HSE06 on r2SCAN geometries run on amorphous InGaZnO₄ cooled from the melt at 3 K/ps, Ga atom (bonded to 4 O; 3.10 Å from the defect) at an O vacancy holding one H (charge +1; as H on metal; the missing O was bonded to 1 In, 1 Ga and 2 Zn; nearest metals Zn at 1.8 Å, In at 2.2 Å, Zn at 2.3 Å, Zn at 3.0 Å and Ga at 3.1 Å) (remark: such values missed their lab check; a learned potential made the glass) finished: C_Q(⁷¹Ga) = -21.9 MHz
PBEsol + Boltzmann transport with a constant mean free path run on Nb3Si (I-4), r2SCAN structure (remark: the same calculation in r2SCAN missed its lab check) finished: single-band carrier concentration at 295 K from the absolute value of the mean RH = 2.62 ×10²² cm⁻³, μH(295 K) per nm of mean free path = 0.743 cm²/(V s)